{"compound": "HCl on O-terminated TiN(111), with 1 ML O in the next-layer N sites and 1/3 of the O atoms capped by H", "system": "molecular adsorption, coverage 1.08 nm⁻²", "method": "r2SCAN+rVV10", "remark": "an idealized termination", "shortest Cl-H···O hydrogen bond length, from adsorbate H to acceptor O [angstrom]": 1.42, "largest Cl-H bond length change upon adsorption [angstrom]": 0.121}
{"compound": "W(NtBu)2(NMe2)2 adsorbed on hydroxylated hexagonal La2O3(0001), with 10.0 OH per nm²", "system": "coverage 0.83 per nm², intact", "method": "r2SCAN+rVV10", "remark": "not checked against measurements; one of several forms of this termination; the surface is metastable, as it has a lower form; a bond of the surface opens", "E_ads (negative for stable adsorption) [eV]": -1.42}
{"compound": "*CHOH → *COH + *H on C54-TiSi2(111) (Si-terminated)", "method": "r2SCAN+rVV10//rev-vdW-DF2", "remark": "the same calculation in rev-vdW-DF2 missed its lab check", "forward barrier Ea,fwd, referenced to the adsorbed reactant [eV]": 0.78}
{"compound": "amorphous In-Ga-Zn oxide (In:Ga:Zn = 2:3:1)", "system": "O atom (bonded to 1 In and 2 Ga; 2.98 Å from the defect) at an O vacancy holding one H (charge +1; as H on metal; the missing O was bonded to 1 In and 2 Ga; nearest metals Ga at 1.7 Å, In at 2.0 Å, Ga at 2.8 Å, Ga at 2.9 Å and Ga at 3.3 Å)", "method": "HSE06 on r2SCAN geometries", "remark": "such values missed their lab check; a learned potential made the glass", "C_Q(¹⁷O) [MHz]": -3.09}